First-principles data

SrYF5 in C2/c by HSE06 -> theoretical E_g 9.5 eV
Ba1 Li2 Sn1 Te4(100) slab in I-42m by r²SCAN (remark: on (100), next to Ba, Li and Te) -> dissociation barrier of adsorbed H₂ (r2SCAN) 1.49 eV, activation barrier E_a for dissociative adsorption of H₂(g) calculated with the r2SCAN functional 1.406 eV, r2SCAN energy of H₂ fragments coadsorbed on neighboring sites 1.09 eV, r2SCAN saddle-point energy for H₂ dissociation 1.41 eV
SrAgSn3 in I4mm, (112) surface by r²SCAN+rVV10 -> γ_surf 0.6 J/m²
Mg1 O7 P2 Sr1(001) slab in P2₁/c by r²SCAN -> γ_surf 0.9 J/m²
Cu1 Ra1 in P6₃/mmc by r²SCAN+rVV10 -> formation energy 0.1 eV/atom
Ca2CoSi2O7 in P-421m by r²SCAN+U -> theoretical E_g^dir 3.75 eV
Bi2 Co1 Hf6 in P-62m by r²SCAN+rVV10 -> elongation of the Wulff shape 1.14, flatness of the Wulff polyhedron 1, largest {hkl} Wulff area fraction 35 %, surface energy weighted by Wulff facet area fractions 1.72 J/m², formation energy of a 5-nanometer particle -0.011 eV/atom, sphericity of the Wulff shape 0.96
N10 Sc5 Zr4(010) slab in C2/m by PET-MAD, on structures that it relaxed and DFT didn't (remark: on (010), O next to Zr, H to N) -> dissociative adsorption energy of H₂O with fragments on neighboring sites, relaxed and evaluated with a machine-learned potential -1.86 eV
As1 Te3 Zr3 in P6₃/m by r²SCAN+rVV10 -> bulk modulus 52 GPa
B2 Ni5 O10 Zr1(100) slab in Pmc2₁ by r²SCAN+U -> γ_surf 1.2 J/m²
Be1 Ge1 Sb2 in I-42d, Na interstitial defect (Naᵢ) by a hydrogen-like model (on r²SCAN+rVV10's band mass) (remark: a hydrogen-like estimate) -> donor ionisation energy (E_C − E_D) 0.02 eV, ionisation energy of the defect's deepest level with respect to the closer band edge 0.02 eV
Lu2Pt in Pnma, (100) surface by r²SCAN -> γ_surf 1.4 J/m²